First-principles data

- freestanding (101)-oriented tetragonal HfO₂ (P42/nmc) thin film with a thickness of 5 cation layers, planes indexed using lattice constants 3.6, 3.6, 5.2 Å, after adsorption of 5 H₂O on each face of the 45 Å² cell: r²SCAN+rVV10 (remark: not checked against measurements; the bare film is only metastable; it may have no barrier to the lower form; some molecules are loosely bound and turn easily; sensitive to the arrangement of H; only metastable) change in ionisation energy from the bare film (from the bulk band edge, mean of both faces) -2.06 eV
- vacuum-separated Hf₀.₅Zr₀.₅O₂ (010) slab containing 6 cation planes and constructed from the non-centrosymmetric orthorhombic structure (space group Pca2_1), c as the polar axis, Hf layers alternating with Zr layers, each surface carrying 1 adsorbed NH₃ per 27 Å²: r²SCAN+rVV10 (remark: not checked against measurements; the bare film is only metastable; sensitive to the arrangement of H) change in ionisation energy from the bare film (from the bulk band edge, mean of both faces) -2.06 eV
- freestanding (112)-oriented tetragonal ZrO₂ (P42/nmc) thin film with a thickness of 8 cation layers, planes indexed using lattice constants 3.6, 3.6, 5.2 Å, surface oxygen replaced by NH, 1 on each face of the 37 Å² cell: HSE06 on r²SCAN+rVV10 geometries (remark: not checked against measurements; the bare film is only metastable; sensitive to the arrangement of H) change in ionisation energy from the bare film (from the bulk band edge, mean of both faces) -0.62 eV